Compound  System  Method  Remark  Result
CH3CHCHC adsorbed on Al-terminated Ni2Al3(10-11)  -  rev-vdW-DF2  -  shortest adsorbate-to-substrate C–Al bond distance 2.05 angstrom; longest intra-adsorbate C-C bond length 1.50 angstrom; intra-adsorbate C–H bond length 1.10 angstrom
CHCHNH2 surface species on a NiAl(100) slab with aluminum termination  -  rev-vdW-DF2  -  shortest adsorbate-to-substrate C–Al bond distance 2.01 angstrom; shortest adsorbate-to-substrate N–Al bond distance 2.00 angstrom; longest C-H bond length in the adsorbate 1.11 angstrom; r(C–C) within the adsorbate 1.53 angstrom; intra-adsorbate C–N bond length 1.53 angstrom; intra-adsorbate N–H bond length 1.03 angstrom
CO adsorbed on AlN(0001), with three F for every four top Al atoms  coverage 1.00 per nm², intact  r2SCAN+rVV10  the slab has an unscreened polarization field; a bond of the surface opens  shortest C(adsorbate)-Al(surface) bond length 2.12 angstrom; largest C-O bond length change upon adsorption -0.011 angstrom
cyclo[CH2CHCHCH2CHCHCHCH]* on Al/Cu-terminated θ CuAl2 (101)  -  rev-vdW-DF2  the surface itself rearranges  shortest adsorbate-to-substrate C–Al bond distance 2.09 angstrom; shortest adsorbate-to-substrate C–Cu bond distance 2.27 angstrom; longest intra-adsorbate C-C bond length 1.53 angstrom